Simulation summary

With binary-encounter-Bethe (BEB) theory on G0W0 levels//ωB97X-D3(BJ), we obtain for gaseous MoF5(NiPr2) (name: (diisopropylamido)pentafluoromolybdenum) (remark: not checked against measurements) a maximum total EI cross section of 28.3 Å² and an incident electron energy at maximum ionization cross section of 91 eV.

With LDA on r2SCAN+rVV10 geometries, we obtain for a substrate-free TiO2 film (tetragonal rutile, P42/mnm) with (110) orientation and 6 layers of cations (2×1 supercell, non-passivated, 2 Ga_Ti and 1 V_O in each 38 Å² cell, dopants placed in the outermost cation layer) (remark: not checked against measurements) a solution energy (taking up β-Ga2O3 and giving off rutile TiO2) of 0.579 eV per Ga and a vacuum-level offset of the doped film minus that of the undoped film (dopant-side face relative to the opposite face) of -0.33 eV.

Calculations on C-substituted anatase TiO2 (1 C on Ti sites per 16 formula units) (at zero stress) with GGA-PBEsol (remark: the same calculation in r2SCAN+rVV10 missed its lab check; these methods wrongly put other TiO2 phases below rutile) yield an energy relative to rutile of -33.1 meV per formula unit.

Calculations on the complex formed by germanium on the lanthanum site and aluminum on the lanthanum site (Ge_La–Al_La) in hexagonal La2O3 [P-3m1] (charge -1, atom: Al with 4 O at 1.77 to 1.83 Å, part of the defect) with HSE06 ΔSCF on r2SCAN geometries (remark: such values missed their lab check, which had only other elements) yield a ΔEB(Al 2p) relative to Al_La (q = 0) of -0.18 eV.

With r2SCAN+rVV10, we obtain for the reaction Na-O + NH3 → Na-NH2 + H-O of one molecule with one Na-O bond in Na2Si2O5 glass (one representative site: d(Na–O) = 2.28 Å, attacked Na neighbors 5 O, leaving O neighbors 1 Si + 3 Na, ∠Na–O–X = 86°, 99°, 134° from this bond) (remark: this method missed its lab check on reaction energies; a learned potential made the glass; other bonds change too; the search is unsure in glasses with a metal; includes a lasting rearrangement of the glass) a reaction free energy ΔG (T = 25 °C, p = 1 bar for each gas) of 1.94 eV, a reaction free energy ΔG (T = 400 °C, p = 1 bar for each gas) of 2.54 eV and a reaction free energy ΔG (T = 900 °C, p = 1 bar for each gas) of 3.27 eV.

Calculations on zinc substituting for hafnium near the interface of amorphous HfO2 on amorphous InGaZn4O7 (at a depth of 1.0 Å in amorphous HfO2 from interface 2, 7-fold coordinated by O) with HISS (remark: one site in one model; shallow levels aren't counted; includes a wider rearrangement of the stack) yield an equilibrium charge state for EF = E_VBM of a-InGaZn4O7 of 2 e and an equilibrium defect charge in the n-type limit, EF = EC of amorphous InGaZn4O7 of -2 e.

With PBEsol ΔSCF on r2SCAN+rVV10 geometries, we obtain for an N atom (bonded to 2 C and Si, and to Ga of the surface) of intact adsorbed SiMe2(NMe2)2 on bare GaAs(110) (coverage 0.74 per nm²) (remark: its lab check passed, but had no case like this) a binding energy Eb of the nitrogen 1s level with respect to the vacuum level of the surface without adsorbates (calibrated to one measured line) of 404.42 eV.

With r2SCAN+rVV10, we obtain for dysprosium- and fluorine-doped TiO2 anatase (1 Dy in place of titanium and 1 F in place of oxygen in 16 formula units) (most stable configuration found, stress-free, Pm symmetry) (remark: not checked against measurements) an average length of the bonds to titanium of 1.942 angstrom, a CN_eff(Ti) of 5.8, an average length of the bonds to dysprosium of 2.194 angstrom and a CN_eff(Dy) of 5.8.

With r2SCAN meta-GGA, we obtain for the 9 non-hydroxyl O atoms (those within 4 Å of the defect) at interstitial H (charge +1; as a hydroxyl; nearest metals Ga at 2.4 Å, Zn at 2.6 Å, Zn at 2.9 Å, Ga at 3.2 Å and Zn at 3.2 Å) in amorphous oxide of Ga and Zn in the atomic ratio 1:1 (remark: not checked against measurements; a learned potential made the glass; includes a lasting rearrangement of the glass; without the cell's charged background, about 0.2 eV higher per unit of positive charge) a mean initial-state chemical shift in O 1s binding energy with respect to the same sites in the defect-free host of -0.18 eV.

Calculations on an O atom (bonded to 1 In, 2 Ga and 1 Zn; 2.83 Å from the defect) at an O vacancy holding one H (charge -1; as H on metal; the missing O was bonded to 1 In and 2 Zn; nearest metals Zn at 1.6 Å, Zn at 1.8 Å, In at 1.8 Å, Zn at 2.8 Å and In at 2.9 Å) in amorphous InGaZnO_x (In/Ga/Zn molar ratio 1/1/4) with r2SCAN meta-GGA (remark: such values missed their lab check; a learned potential made the glass; metals trap two of the electrons, and in HSE06 such forms are almost never as stable as charge +1) yield a ¹⁷O quadrupolar coupling constant C_Q of 3.28 MHz and a quadrupole asymmetry parameter η of 0.26.

With r2SCAN on HSE06 geometries, we obtain for As on Ga's site in beta-Ga2O3 [C2/m] (charge +1, spin 1/2, on the Ga site with 4 O at a mean 1.84 Å, about Cs symmetry, nucleus: O with 1 As at 1.92 Å and 3 Ga at 2.04 to 2.08 Å, 1.92 Å from the atom with the most spin) (remark: this charge is never the stable one; in a test radical the isotropic part was over 25% off the all-electron value) a ¹⁷O isotropic hyperfine coupling constant of -177 MHz and an axial component of the ¹⁷O hyperfine tensor, (A∥ − A_iso)/2 of -39.4 MHz.

Calculations on the bond-breaking step MoOCl3* → MoCl3* + oxygen adatom on molybdenum (110) with a preadsorbed NH density of 10.7 nm⁻² (surface cell area 1.12 nm²) with r2SCAN+rVV10//rev-vdW-DF2 (remark: the same calculation in rev-vdW-DF2 missed its lab check on clean surfaces' barriers; the layer rearranges into a higher form than its reference, and a lower one may exist; further bonds break past the saddle) yield a TS energy vs. gas-phase reactant of -2.05 eV and an ETS(covered) − ETS(clean), both relative to the gas phase of 3.15 eV.

Calculations on three-coordinated Si bonded to one Ge, one O and one Si near the interface of HfO2/SiO2 on Si0.5Ge0.5(001) biaxially strained to Si (0.7 Å into the Si0.5Ge0.5 from interface 1, the upper (001) face of Si0.5Ge0.5 against SiO2, total charge 0, reaction: Si• + HCl → Si-Cl + H) with HSE06 hybrid DFT (remark: one path at one site in one model; the released atom ends up bonded, not free; not checked against measurements) yield a relative energy of the initial state (zero: separated neutral dangling bond and HCl gas molecule) of 0.83 eV.

Calculations on the complex formed by interstitial hydrogen and beryllium on the aluminum site (H_i–Be_Al) in AlN (total magnetization (μB): 1 for q = -1, 0 for q = -2) with HSE06 hybrid DFT (remark: one charge is never the lowest (negative U); the pair isn't bound at some charges; such energies were too low in their lab check) yield an Eem for electron capture at q = -1 (vertical, if radiative) of 1.06 eV, a vertical defect-to-conduction-band transition energy, initial charge -2 of 3.90 eV, a photon energy of vertical emission on hole capture at charge -2, if radiative of 1.69 eV and a vertical hole photoionization energy of the defect in charge state -1 of 4.53 eV.

With HSE06 on r2SCAN geometries, we obtain for the recoil ejection of HfF from the surface of rearranged form of amorphous HfO2 with F, then modified (added HF: 1.7 per nm²) (kick along the outward normal to the group HfF as a whole, which has 4 Hf-F and 1 Hf-O bonds to the surface and whose Hf lies 1.84 Å below the highest atom, 1.19 nm² cell at 0 K) (remark: not checked against measurements; a learned potential made the glass) an energy cost of removing a neutral HfF group with both fragment and surface held rigid of 20.80 eV.

With harmonic transition-state theory on RPBE//rev-vdW-DF2, we obtain for the reaction SiH2I2* → SiHI2* + H* on Si-terminated CoSi2(111) precovered with 1.3 iPr-amd per nm² (1.49 nm² cell, iPr-amd: N,N'-diisopropylacetamidinate) (remark: the barrier may be too low, as DFT didn't follow the whole path) a log10 kb (s⁻¹ per site, unit coverages) at 300 °C of 1.5 and a log10(sr) at 300 °C, with sr the reactive sticking coefficient without blocking by the layer of -19.5.

With optB88-vdW//rev-vdW-DF2, we obtain for Al(CH3)3* → Al(CH3)2* + CH3* on Al-terminated Ni2Al3(10-11) (remark: this method puts whole depositions too far uphill) a reaction energy E_rxn, non-interacting separate adsorbates of -0.58 eV.

Calculations on an O atom (bonded to 2 In and 2 Zn; 2.82 Å from the defect) at an O vacancy holding one H (charge -1; as H on metal; the missing O was bonded to 3 In; nearest metals In at 1.9 Å, In at 2.2 Å, In at 2.2 Å, Zn at 3.5 Å and Zn at 3.5 Å) in amorphous InGaZnO_x (In/Ga/Zn molar ratio 3/1/2) with HSE06 on r2SCAN geometries (remark: such values missed their lab check; a learned potential made the glass; it may ionize in a larger cell; metals trap two of the electrons, and in HSE06 such forms are almost never as stable as charge +1; includes a lasting rearrangement of the glass) yield a ¹⁷O quadrupolar coupling constant C_Q of 1.94 MHz.

With harmonic transition-state theory on rev-vdW-DF2, we obtain for the reaction Hf(N(CH3)2)2(NH3)(Cp)* → Hf(N(CH3)2)2(Cp)* + NH3* on Hf/N-terminated HfN(100) (remark: this method missed its lab check on barriers) a log10 k_fwd (s⁻¹) at 200 °C of 11.7, a log10 k_fwd (s⁻¹) at 300 °C of 12.2, a log10 k_fwd (s⁻¹) at 400 °C of 12.5 and a log10 kb (s⁻¹ per site, unit coverages) at 300 °C of 3.1.

Calculations on the complex formed by oxygen on the phosphorus site and beryllium on the indium site (O_P–Be_In) in InP (charge +2, Cs symmetry, further mode above the host's phonon bands: the 3rd highest of 4, largest on a P with 4 In as neighbours) with r2SCAN meta-GGA yield a harmonic frequency of 356 cm-1.

With r2SCAN meta-GGA, we obtain for chlorine interstitial migration in Nb [Im-3m] (Cl in 8-fold Nb coordination at the rate-determining saddle point for three-dimensional diffusion) a shortest Cl-Nb interatomic distance of 2.33 angstrom, a distance from Cl to the nearest ideal Nb lattice site of 1.86 angstrom and a jump length λ of the chlorine atom of 1.66 angstrom.

With PBEsol ΔSCF on r2SCAN+rVV10 geometries, we obtain for a C atom (in C6H18N3Si; bonded to 3 H and N; C-N 1.45 Å) of reacted SiH(NMe2)3 (split into C6H18N3Si (on Ru) and H (on Ru)) on clean (0001) surface of ruthenium (adsorption density 0.99 nm⁻²) (remark: not checked against measurements; other products may be lower; the hole is probably overscreened in this small cell) a C 1s CLS (ref.: C bonded to 3 H and N in SiH(NMe2)3 gas, WF of adsorbate-free surface added) of -0.53 eV.

With PBEsol on r2SCAN geometries, we obtain for Rh_i in amorphous AlN (net charge +2, Fermi energy at midgap, cell average over ground-state sites) (remark: not checked against measurements; a learned potential made the glass; charge or spin leaves the guest in some cells) a solution energy relative to bulk Rh of 3.13 eV and a solution energy relative to a free Rh atom of -3.54 eV.

Calculations on interstitial B at the threading edge (a-type) dislocation in SiC [P63mc] (4H polytype, Burgers vector 1/3⟨11-20⟩, line along [0001], glide plane (1-100), lowest core structure found, one defect per 10.1 Å of line) with r2SCAN meta-GGA (remark: not checked against measurements) yield a (+1/0) transition level above the bulk valence band maximum for the defect at the dislocation core of 0.95 eV, a (0/-1) transition level above the bulk valence band maximum for the defect at the dislocation core of 1.34 eV, a Fermi level above the bulk VBM at which the defect in the bulk changes between charge states +3 and +2 of 0.50 eV, a Fermi level above the bulk VBM at which the defect in the bulk changes between charge states +2 and +1 of 1.14 eV and a Fermi level above the bulk VBM at which the defect in the bulk changes between charge states +1 and -1 of 2.16 eV.